According to r²SCAN, SrPdP (I41md) (-1% uniaxial strain along [100]) has a lowest optical phonon frequency at Γ (imaginary shown as negative) of 101.5 cm^-1.
At the HSE06 level, CsInH4 (F-43m) shows a lowest optical phonon frequency at Γ (imaginary shown as negative) of -131.3 cm^-1.